{"formula": "pair of neutral Rb and Xe atoms in vacuum", "case": "lowest electronic state found, relative to the separate atoms", "xc": "scalar-relativistic ωB97M-V", "remark": "not checked against measurements", "interaction energy (3.5 Å apart) [eV]": 0.128, "interaction energy (3.75 Å apart) [eV]": 0.067, "interaction energy (4 Å apart) [eV]": 0.039}
{"formula": "pair of neutral Ca and Tc atoms in vacuum", "case": "lowest electronic state found, relative to the separate atoms", "xc": "scalar-relativistic Hartree-Fock", "remark": "not checked against measurements", "interaction energy (0.6 Å apart) [eV]": 876.5, "interaction energy (0.7 Å apart) [eV]": 527.7, "interaction energy (0.8 Å apart) [eV]": 314.4, "interaction energy (0.9 Å apart) [eV]": 191.4, "interaction energy (1 Å apart) [eV]": 121.2, "interaction energy (1.1 Å apart) [eV]": 79.71}
{"formula": "pair of neutral Na and Cs atoms in vacuum", "case": "lowest electronic state found, relative to the separate atoms", "xc": "scalar-relativistic LDA", "remark": "not checked against measurements; the basis may hold a barely bound electron too tightly", "interaction energy (0.35 Å apart) [eV]": 3006.5}
{"formula": "pair of neutral Ru and Ag atoms in vacuum", "case": "lowest electronic state found, relative to the separate atoms", "xc": "scalar-relativistic LDA", "remark": "not checked against measurements", "interaction energy (1.4 Å apart) [eV]": 32.90, "interaction energy (1.5 Å apart) [eV]": 20.43, "interaction energy (1.6 Å apart) [eV]": 12.37, "interaction energy (1.8 Å apart) [eV]": 3.703, "interaction energy (2 Å apart) [eV]": -0.288, "interaction energy (2.2 Å apart) [eV]": -1.833}